First-principles data

With r²SCAN, we obtain for LiBiS2 (space group I41/amd) a density of 5.38 g cm⁻³, a decomposition energy (negative if stable) of 12 meV per atom and a cohesive energy of the solid of 3.28 eV per atom.
In the lab, MgSe (phase not stated) shows a density of 4.21 g/cm³ and a cohesive energy of 662 kJ/mol (heats of formation). With r2SCAN+rVV10, we obtain for zinc-blende MgSe (space group F4̄3m) a density of 3.29 g cm⁻³, a decomposition energy (negative if stable) of 24 meV per atom and a cohesive energy of the solid of 3.71 eV per atom.
Calculations on Pa2BeB10 (space group Cmmm) with r²SCAN yield a density of 7.88 g cm⁻³, a decomposition energy (negative if stable) of -3 meV per atom, a cohesive energy of the solid of 6.52 eV per atom and a DOS at the Fermi level of 0.42 per eV per atom.
With r²SCAN, we obtain for Mg2NiGa (space group P63/mmc) (no spin) a density of 4.45 g cm⁻³, a cohesive energy of the solid of 2.99 eV per atom and a DOS at the Fermi level of 0.293 per eV per atom.